Simulation summary

* Y-Pd-Al compound Y3Pd3Al8 [Immm]: r2SCAN Re(ε) at 633 nm -5.5, imaginary permittivity ε″ at 633 nm 22
* KTlCdGeTe4 [I222]: r2SCAN+rVV10 ratio of bulk modulus to shear modulus 1.78, longitudinal sound velocity 2.67 km/s, transverse elastic wave velocity vt 1.51 km/s, Debye velocity 1.68 km/s, Debye temp. 158 K, minimum lattice thermal conductivity κ_min 0.31 W/(m·K)